First-principles data

| compound | system | method | remark | mixing energy relative to isostructural Ge$_2$AsP and Si$_2$AsP sheets [meV/atom] |
|---|---|---|---|---|
| Si4Ge2As3P3 | sheet | HSEsol | doubtful: it includes the strain energy of another functional's geometry | 8.587 |